Simulation summary

DFT-PBEsol gives copper tin silicide (Cu₆SnSi) (space group Pmm2, orthorhombic) (-1.2% uniaxial strain along [010]) a longest Cu bond length in the first coordination shell of 2.927 Å and an average lateral strain of 0.437 %.